Computed values

Compound; Symmetry; System; Functional; Remark; Result; expt.
Hg3BeSTe3; Amm2; -; DFT (PBEsol); without LO-TO splitting; highest Γ-point phonon frequency 461 cm-1; -
Sn2ZrS4Se2; C2/m; +1.5% biaxial strain in the (001) plane; optB88-vdW; -; "strain energy Es 4.053 meV per atom; mean biaxial stress (tension positive) 1.602 GPa"; -
C8H6Cl4; P-1; -; rVV10; doubtful; harmonic mean of the directional hole effective masses 2.652 m_e; -
Ba2SrV2O8 (barium strontium vanadium oxide); R-3m; -; G0W0+BSE; -; "binding energy Eb of the lowest-energy direct exciton 1.993 eV; energy of the first bright exciton 4.612 eV; 589 nm refractive index with excitonic contributions included 1.917"; -
Pu4BiPb3 intermetallic; Pm-3m; -; HSE06 hybrid DFT; not the ground state; calculated energy gap 0.0 eV; -
B2 NiMn; Pm-3m; +1% biaxial strain in the (001) plane; HSE06 hybrid DFT; -; calculated energy gap 0.0 eV; unstrained NiMn (L1_0, P4/mmm): band gap 0 eV (a metal, no gap)
Ti2Hf2O7 (titanium hafnium oxide); C2/m; on the lattice of Lu2Hf2O7; DFT (PBEsol); -; magnetization M 0.2 μ_B/atom; -
Ba2Pt3HgSn4; P-4m2; -; HSE06 hybrid DFT; -; calculated energy gap 0.0 eV; -
CsRbSn2O3 (cesium rubidium tin oxide); R-3m; +3.6% shear strain between [1-100] and [0001]; r2SCAN meta-GGA; -; calculated energy gap 1.4 eV; -
MgZrNi2Sb2 (magnesium zirconium nickel antimonide); R3m; -; WC; doubtful: the gap is so narrow that the bands may be crossed or inverted; calculated min. direct gap 0.822 eV; -
Ta2Mn3Al intermetallic; Cmmm; -; RPA@PBEsol; doubtful: it includes the strain energy of another functional's geometry; ΔEf -0.2 eV atom⁻¹; -
CoPdZrSi2 (cobalt palladium zirconium silicide); F222; F222 order; PET-OMat-S (machine-learned potential); -; B0 164 GPa; -